hexagonal ZrB2 (P6/mmm), H hopping between interstitial positions, at the highest saddle for diffusion in three dimensions, H next to 2 B; DFT (r2SCAN) (remark: rough, from a coarse k-mesh); trace of the relaxation volume tensor 3.9 Å^3